single Al adatom on Cu(111) with both in-plane lattice constants reduced by 3%; r2SCAN+rVV10; nearest Cu neighbor distance at the minimum-energy binding site 2.41 Å; height h at the preferred adsorption site, above the top atom of the clean surface 1.92 Å; Bader charge at the most stable site 0.90 e; absolute value of the Hirshfeld-projected spin moment on the adatom, most stable site 0.00 Bohr magnetons; ΔE(hcp − fcc) 0.030 eV
amorphous SiO2 with 4.1 F per nm², etch step (*O)SiF3 + H(g) → *O• + SiHF3(g) (H• breaking the last Si-O back bond, from the Si side; once the site has reacted with 2 HF), at a site where one Si atom starts bonded to F at 1.56, F at 1.57, F at 1.57, O at 1.60 Å, 1.45 nm² cell; r2SCAN+rVV10 (remark: not checked against measurements; one patch of a glass that a learned potential made; one site of one small amorphous model; the surface is metastable, as it has a lower form); reactant adsorption energy before reaction (negative means binding) -0.09 eV
SrF2(111), reaction Sr* + F* + HBr(g) → SrBr* + HF(g) at a top Sr atom (originally bonded to 7 F), 1.29 nm² cell; rev-vdW-DF2//r2SCAN+rVV10 (remark: not checked against measurements); ΔE_rxn for the ligand-uptake step -0.19 eV
substitutional Li on the Ta site in amorphous Ta39Al14N47, averaged over sites; r²SCAN (remark: not checked against measurements; a learned potential made the glass); substitutional formation energy referenced to bulk Li and bulk Ta 0.24 eV
β-Si3N4(0001) with 6.0 NH2 and 6.0 NH per nm², etch step (*N)2(*NH)Si(OH) + H2O(g) + NH3(g) → (*N)(*NH)Si(OH)2 + *NH + NH3(g) (H2O breaking the Si-N back bond (to *N), with NH3 as the proton's relay), 1.50 nm² cell; HSE06-D3(BJ)//r2SCAN+rVV10 with a CCSD(T) cluster correction (remark: r2SCAN+rVV10 missed its lab check on barriers); activation barrier relative to the adsorbed reactants 2.47 eV; energy of the transition state with respect to the infinitely separated reactants 1.62 eV; backward barrier from the surface-bound products 0.91 eV; overall reaction barrier, taken as the greatest climb from any state to a later one on the energy profile including desorption 2.47 eV
a shorted capacitor of polar (Pca21) Hf0.5Zr0.5O2 (001) between W(110) electrodes, 8 cation planes thick, ordered alloy, bcc W strained to fit the film, abrupt single-domain model, polarization counted from cubic fluorite, with Ti in place of all the outermost cations at its top interface, polarized toward the top interface; r2SCAN+rVV10 (remark: not checked against measurements); normal component of the electric field within the film (negative if directed against the polarisation) 3.4 MV/cm
gas-phase insertion MoHCp(CO)3 + SiH2 → Mo(SiH3)Cp(CO)3; ωB97X-D3(BJ); charge on the molybdenum centre in the product by Hirshfeld partitioning 0.29 e; charge on the silicon centre in the product by Hirshfeld partitioning 0.13 e
surface reaction CH2C_ads → CHC_ads + H_ads on tetragonal MoSi2(110) terminated by both Mo and Si atoms; harmonic transition-state theory on RPBE//rev-vdW-DF2 (remark: a much lower path may exist); log10 k_fwd (s⁻¹) at 200 °C -3.1; log10 k_fwd (s⁻¹) at 300 °C -0.3; log10 k_fwd (s⁻¹) at 400 °C 1.8; common logarithm of the rate constant of the back reaction in s⁻¹ per site, at 300 °C and unit coverages 6.6
zinc-blende GaP in F-43m, Hg on Ga's site, charge 0, spin 1/2, about Cs symmetry, nucleus: P with 4 Ga at 2.35 to 2.37 Å, 3.76 Å from the atom with the most spin; r2SCAN on HSE06 geometries (remark: probably depends on the cell's size; sensitive to the k-mesh; the isotropic part lacks core polarization); isotropic component of the phosphorus-31 hyperfine tensor 16.1 MHz; axial hyperfine parameter b of phosphorus-31 (with A∥ = a + 2b) 10.9 MHz
Pb grain-boundary diffusion in fcc Rh along the Σ5 (310)[001] symmetric tilt boundary; RPBE (remark: the same calculation in r2SCAN missed its lab check); Pb_Rh–V_Rh pair migration barrier along [001] 1.48 eV; Pb_Rh–V_Rh pair migration barrier along [1-30] 1.66 eV; Pb interstitial(cy) migration barrier along [001] 1.34 eV
TaC (tantalum monocarbide) in Fm-3m, #225, P bound to the Ta vacancy; r2SCAN+rVV10 on rescaled r2SCAN geometries (remark: not checked against measurements; the small cell strains the interstitial, raising its energy); log10 of the vacancy concentration per host atom required to trap 50% of the P at 100 °C -82.5; log10 of the vacancy concentration per host atom required to trap 50% of the P at 400 °C -45.8; log10 of the vacancy concentration per host atom required to trap 50% of the P at 800 °C -28.8
In-Ga-O in the amorphous phase (In:Ga at. ratio 2:1), In atom (bonded to 4 O and 1 H; to 5 O without the defect; 1.97 Å from the defect) at an O vacancy holding one H (charge -1; as H on metal; the missing O was bonded to 2 In and 1 Ga; nearest metals Ga at 1.9 Å, In at 2.2 Å, In at 2.3 Å, In at 3.0 Å and In at 3.6 Å); LAK on r2SCAN geometries (remark: such values missed their lab check, which had only other elements; a learned potential made the glass; it may ionize in a larger cell; metals trap two of the electrons, and in HSE06 such forms are almost never as stable as charge +1; includes a lasting rearrangement of the glass); C_Q (e²qQ/h) of ¹¹⁵In -175 MHz
initially bare TiN(100), then modified (N replaced by 2 O: 11.2 per nm²), recoil ejection of TiO from the surface, kick along the outward normal to the group TiO as a whole with ligands that it shared with its neighbours, which has 4 Ti-O and 2 O-Ti bonds to the surface and whose Ti lies 0.44 Å below the highest atom, 0.71 nm² cell at 0 K, one trajectory after a recoil of 11.08 eV; r2SCAN molecular dynamics; net spin moment inside the atomic spheres of the TiO at 111.62 fs 1.10 Bohr magnetons; net spin moment inside the atomic spheres of the TiO at 148.1 fs 1.15 Bohr magnetons; net spin moment inside the atomic spheres of the TiO at 190.21 fs 1.17 Bohr magnetons
reaction Sc(Me-amd)Cp2* → Sc(cyclo[CCHCHCHCH])(Me-amd)(Cp)* + H* on Al/Sc-terminated Al3Sc(111) precovered with 6.9 CH3 per nm², 2.03 nm² cell, Me-amd: N,N'-dimethylacetamidinate; harmonic transition-state theory on r2SCAN+rVV10//rev-vdW-DF2 (remark: the same calculation in rev-vdW-DF2 missed its lab check on clean surfaces' barriers; may be too fast, as any rise to the separated fragments isn't counted); log10 k_fwd (s⁻¹) at 200 °C -6.8; log10 k_fwd (s⁻¹) at 300 °C -3.4; log10 k_fwd (s⁻¹) at 400 °C -0.9; log₁₀ of the reaction probability per gas-surface collision at 300 °C, without blocking by the layer -16.5
amorphous In-Ga-Zn oxide (In:Ga:Zn = 10:1:1), In atom (with a share of the trapped electrons; neighbours O at 2.06, 2.14, 2.15 and 2.45 Å; nearest metal In at 2.85 Å; 2.05 Å from the defect) at an O vacancy (charge 0; the missing O was bonded to 3 In and 1 Zn; nearest metals In at 2.1 Å, In at 2.1 Å, Zn at 2.6 Å, In at 2.9 Å and Zn at 3.7 Å); r2SCAN ΔSCF (remark: not checked against measurements; a learned potential made the glass); In 3d core-level binding energy shift relative to the In average in the defect-free film -0.27 eV
S on N's site with added H near the interface of Si3N4 on the polar faces of GaN, 3.9 Å into the GaN from interface 1, the Ga face, (0001), of GaN against Si3N4; r²SCAN (remark: one site in one model; not checked against measurements); reaction energy ΔE of passivation by atom exchange with H2 molecules, for a Fermi level in the middle of the GaN band gap (ΔE < 0 if exothermic) 1.10 eV
ZrN in Fm-3m, free-standing 1.03 nm diameter [100] nanowire, 32 atoms per repeat, as Zr16N16, 300 K, current along the wire, by projection on atomic spheres; r²SCAN; proportion of the total ballistic conductance G_bal on atoms with reduced coordination 69.0 %
S-deficient monolayer MoS2 lacking one in 16 of the top-layer S atoms, etch step COF2(g) → COF (near the surface, with no covalent bond to it) + F (on 3 Mo) (COF2 breaking its C-F bond), simulation cell of 1.40 nm²; r2SCAN+rVV10 (remark: not checked against measurements); E_ads of the reactant (negative if bound) -0.27 eV; product energy relative to the separated reactants 0.76 eV
reconstructed, initially unterminated m-HfO2(001) with 2 F substituting for each O (11.4 per nm²), recoil ejection of HfF from the surface, collective outward surface-normal recoil of 20.23 eV on HfF with its co-shared ligands, 2 Hf-O, 4 Hf-F and 1 F-Hf substrate bonds, Hf 1.22 Å below the highest atom, 1.06 nm² cell, 0 K, one trajectory, ejecta = kicked atoms and ligands that came along, less those that separated; r2SCAN molecular dynamics (remark: may be off, as the trajectory didn't conserve energy well); restoring force acting on the outgoing fragment, t = 131.63 fs 0.04 eV/Å; restoring force acting on the outgoing fragment, t = 159.53 fs 2.83 eV/Å; restoring force acting on the outgoing fragment, t = 192.32 fs 0.90 eV/Å; restoring force acting on the outgoing fragment, t = 231.48 fs -1.87 eV/Å; restoring force acting on the outgoing fragment, t = 271.25 fs 0.47 eV/Å; restoring force acting on the outgoing fragment, t = 310.25 fs 1.05 eV/Å
a-In–Ga–Zn–O with cation ratio In:Ga:Zn = 1:1:2, O atom (bonded to 3 In and 1 Zn; 3.67 Å from the defect) at interstitial H (charge +1; as a hydroxyl; nearest metals In at 2.7 Å, In at 2.8 Å, Zn at 2.9 Å, Zn at 2.9 Å and Ga at 3.1 Å); HSE06 on r2SCAN geometries (remark: such values missed their lab check; a learned potential made the glass); ¹⁷O QCC (C_Q) -2.18 MHz
As-doped In2O3 (Ia-3, 9.5×10²⁰ cm⁻³, 3.12% of In sites substituted), ordered array of neutral impurities, 6 nearest-neighbor O, pure host's r2SCAN lattice, local symmetry 1, spin-orbit coupling neglected; r²SCAN (remark: not checked against measurements; another form is close in energy, and other methods may prefer it); conduction-band velocity normalised to the undoped value, after correction for supercell folding, at the energy to which one electron per dopant would fill the band 0.93; unfolded conduction band (CB) weight at the Fermi level for an electron density equal to the dopant density 86 %; projection of the conduction band onto As atoms at the Fermi energy for one electron per dopant atom 1.8 %; wavefunction weight of the undoped conduction band on the replaced atom, at the nominal Fermi level for one electron per impurity atom 1.7 %
amorphous InGaZnO4 quenched at 3 K/ps, O atom (bonded to 2 In and 1 Ga at 1.81 to 2.20 Å), quenched structure 6, no defects; LAK on r2SCAN geometries (remark: such values missed their lab check; a learned potential made the glass); ¹⁷O QCC (C_Q) 5.05 MHz
the reaction 1/2 [RhCl(CO)2]2(g) + 1/2 [AlCl3]2(g) + 2 H2(g) → RhAl(s) + 2 CO(g) + 4 HCl(g); r2SCAN+rVV10//rev-vdW-DF2 (remark: this method missed its lab check, putting depositions too far uphill); ΔG at 400 °C with each gas at 1 bar 0.34 eV
an extra Sn atom in amorphous La2O3, charge +2, Fermi level at mid-gap, mean over cells' lowest sites; r²SCAN (remark: not checked against measurements; a learned potential made the glass; the glass settled further in some cells); insertion energy relative to bulk Sn -0.68 eV; dissolution energy with respect to a free Sn atom -3.81 eV